{"compound": "Hf5Sc17CsSe24S12", "space_group": "#10", "system": "temperature: 1200, phases: crystal", "method": "r2SCAN+rVV10", "DFT-MD volume of the crystalline solid at 1200 K [A^3/atom]": 27.86}